Task: estimate the HSE06 on r2SCAN geometries result for a Ga atom (bonded to 4 O at 1.82 to 1.91 Å) in amorphous In-Ga-Zn oxide (In:Ga:Zn = 1:3:6) (defect-free, quenched sample 6) (remark: such values missed their lab check; a learned potential made the glass).
Answer: ⁷¹Ga quadrupole coupling C_Q (eQV_zz/h) 19.1 MHz

Q: What does r2SCAN give for a single Si vacancy in the near-interface region of Si₃N₄ on (001)-oriented Si (3.8 Å into the Si from interface 1, at a site bonded to 4 Si) (remark: one site in one model; the defect moves or rebonds away from this site; includes a wider rearrangement of the stack; the carrier is trapped on other atoms nearby; not converged with the cell's size; the same calculation in HSE06 missed its lab check)?
A: The effective electron correlation energy, U_eff, of the defect in charge state +1 is -0.03 eV.

Task: estimate the HSE06 (relaxed in HSE06) result for one F atom replacing one O atom in amorphous In-Ga-Zn oxide (In:Ga:Zn atomic ratio 1:4:1) (at an O site originally bonded to Ga at 1.82 Å, Ga at 2.03 Å, Ga at 2.18 Å, In at 2.34 Å) (remark: a learned potential made the glass; not checked against measurements; one site in one model).
Answer: Fermi level, counted upwards from the conduction band minimum, at which the ion takes two electrons and parts into a neutral O vacancy and a distant ion (charge +1) 0.11 eV

Task: estimate the r2SCAN + T-matrix and Boltzmann transport result for an interstitial Fe atom (Feᵢ) in wurtzite zinc(II) oxide (charge +2, 4 unpaired electrons, no free-carrier scattering, 1e20 defects/cm³, averaged over directions) (remark: this method missed its lab check on dopants that give free carriers; the defect's scattering is probably a little low; leaves out scattering by the defect's spin or reorientation).
Answer: lattice thermal conductivity at room temperature with a boundary scattering length of 20 nm 8.08 W/(m K), lattice thermal conductivity at room temperature with a boundary scattering length of 100 nm 13.3 W/(m K) and lattice thermal conductivity at room temperature with a boundary scattering length of 1000 nm 19.3 W/(m K)

Task: estimate the PBEsol ΔSCF on r2SCAN+rVV10 geometries result for a Ta atom (in C8H24N4Ta; bonded to 4 N, and to 2 O of the surface) of the adsorbed product of the step O-H* + Ta(NMe2)5 → O-Ta(NMe2)4* + HNMe2 on a-Ta₂O₅ with OH coverage of 4.7 nm⁻² (coverage 0.79 per nm²) (remark: its lab check passed, but had no case like this; one small patch, and a learned potential made the glass; the surface is metastable, as it has a lower form; its calibration, in a metal, may not carry over; the product may have lower forms; less sure for a transition metal in a compound).
Answer: Ta 4f7/2 BE (vs. E_vac of the adsorbate-free surface, one-point calibration to experiment) 28.82 eV

Q: What does rev-vdW-DF2 give for RuCl2(CO)3 adsorbed on Ru/Si-terminated CsCl-type RuSi(110) precovered with 16.5 Ru per nm² (0.97 nm² cell) (remark: this method missed its lab check on clean surfaces; the program warned about an electronic state; an adsorbed state may be short-lived; it may split as it lands)?
A: The surface binding energy of the adsorbate, E_b (negative if bound) is -6.05 eV and the adsorption energy penalty vs. the clean surface (positive = weaker binding) is -2.90 eV.

Task: estimate the PBEsol result for Ga migration by the interstitial mechanism in ZrSiO4 (I41/amd) (path: the lowest for long-range travel along one line, charge +3) (remark: not checked against measurements).
Answer: minimum eigenvalue of ΔP_ij = P_ij(saddle) − ⟨P_ij(ground state)⟩, averaged over orientations, P being the elastic dipole tensor (positive for expansion) -0.1 eV, intermediate principal component of the activation elastic dipole, saddle point minus orientation-averaged ground state (positive if it expands the crystal) 2.5 eV and highest principal value of the activation elastic dipole tensor (saddle point minus orientation-averaged ground state, positive for expansion) 3.3 eV

Q: What does LDA give for monoclinic HfO₂ of space group P21/c doped with Gd at a 12.5% cation-site fraction and F at a 6.25% anion-site fraction (stress-free, one quasi-random Hf28Gd4O60F4 cell) (remark: not checked against measurements; 4f levels left out)?
A: The computed E_gap (counting any defect levels) is 4.1 eV.

Q: What does PBEsol on r2SCAN geometries give for one impact of a neutral 50 eV Ar atom on hydroxylated monoclinic HfO2(-111), with 2.3 terminal OH, 2.3 bridging OH and 2.3 H2O per nm² (incident along the normal, aimed at a point 0.1 Å from the highest Hf atom, on a line that passes 1.78 Å from O 1.0 Å below the top and 0.10 Å from Hf 2.1 Å below the top, slab at 0 K, at the moment of the greatest force on the projectile) (remark: not checked against measurements; the pseudopotentials make the closest collision's repulsion too high; one trajectory, not a mean)?
A: The potential energy U, with U = 0 for the slab at rest and the projectile infinitely far away is 39.43 eV.

Task: estimate the HSE06-D3(BJ)//r2SCAN+rVV10 result for the reaction Al* + 3 F* + 2 HI(g) → Al vacancy + AlFI2(g) + 2 HF(g) at a top Al atom (originally bonded to 6 F) on 6-fold site of α-AlF₃(01-12) (1.92 nm² cell) (remark: r2SCAN+rVV10 missed its lab check on which materials etch).
Answer: ΔE_overall per atom removed 5.71 eV

Task: estimate the r2SCAN result for a Ga atom (bonded to 5 O at 1.86 to 2.10 Å) in am-Ga₂O₃ (defect-free, quenched sample 6) (remark: such values missed their lab check; a learned potential made the glass).
Answer: ⁷¹Ga quadrupole coupling C_Q (eQV_zz/h) -17.3 MHz and electric field gradient asymmetry parameter 0.77

Task: estimate the r2SCAN+rVV10 result for a RhAl(110)/FE-HfO₂(001) (Pca2_1)/RhAl(110) junction at zero bias (short circuit) (8 cation planes thick, CsCl-type RhAl strained to fit the film, abrupt single-domain model, polarization counted from cubic fluorite, polarized from bottom to top, with one O moved from the film's outermost layer into the electrode at the bottom interface, one per 79 Å², neutral cell) (remark: not checked against measurements; an electrode reconstructed).
Answer: shortest vacancy–Rh distance after geometry optimization 2.21 angstrom, shortest vacancy–O distance after geometry optimization 2.15 angstrom, shortest vacancy–Hf distance after geometry optimization 2.09 angstrom, shortest vacancy–Al distance after geometry optimization 1.82 angstrom, distance of the migrated O to its nearest Rh in the relaxed structure 2.17 angstrom and distance from the moved O to the nearest O (after relaxation) 2.50 Å

Q: What does r2SCAN ΔSCF on r2SCAN+rVV10 geometries give for a surface Ni atom (bonded to 9 Ni, and to N of the adsorbate; 0.1 Å above the adsorbate-free surface's top heavy atom; one of 2 alike) beside the adsorbed product of the step N2H4 → NHNH2* + H* (N2H4 dissociates at a bond to H) on bare Ni(111) (coverage 1.20 per nm²) (remark: the product may have lower forms; about the mean of a spin-split line)?
A: The Ni 2p3/2 chemical shift referenced to the substrate's own Ni 2p3/2 line is 0.03 eV, the Ni 2p3/2 BE shift from the substrate line (initial-state part only) is -0.12 eV and the ΔBE_final(Ni 2p3/2) vs. substrate peak is 0.15 eV.

Q: What does rev-vdW-DF2//r2SCAN+rVV10 give for the etch step (*O)3SiF + CH3F(g) → (*O)2SiF2 + *OCH3 (CH3F breaking the Si-O back bond) on amorphous SiO₂ with 4.1 × 10¹⁴ F atoms/cm² (at the Si that starts bonded to F at 1.56, O at 1.61, O at 1.62 and O at 1.64 Å, whose 1.61 Å bond breaks, 1.45 nm² cell) (remark: r2SCAN+rVV10 missed its lab check on barriers; one patch of a glass that a learned potential made; one site of one small amorphous model; other bonds change too; the surface is metastable, as it has a lower form)?
A: The E(TS) − E(adsorbed reactants) is 2.52 eV, the saddle-point energy relative to the separated-reactant asymptote is 2.21 eV, the energy barrier for the reverse reaction, starting from an intermediate is 1.60 eV and the effective activation energy E_a,eff (greatest rise from any state to any later state) is 2.52 eV.

Q: What does r2SCAN+rVV10 give for a gain peak (mostly the antisymmetric C-H stretch of CH3 bonded to Si; the lower in wavenumber of 2 such) in the infrared difference spectrum (after less before, reacting groups only, field normal to the surface, 20 cm-1 line width) of the step SiMe3(NMe2) → SiMe3* + NMe2* on clean Cu(100) (1.0 nm² cell) (remark: not checked against measurements; the product may have lower forms)?
A: The increase in I_IR per cell, reported as one line of the same peak amplitude is 10 km/mol.

Q: What does PBEsol ΔSCF on r2SCAN+rVV10 geometries give for a Cl atom (bonded to 3 Pt of the surface) of the adsorbed product of the step BCl3 → BCl2* + Cl* on clean Pt(111) (coverage 0.94 per nm²) (remark: its lab check passed, but had no case like this; the program warned about the relaxation's electronic state; the product may have lower forms)?
A: The Cl 2p3/2 core-level binding energy relative to E_F (calibrated against one experimental peak) is 198.60 eV.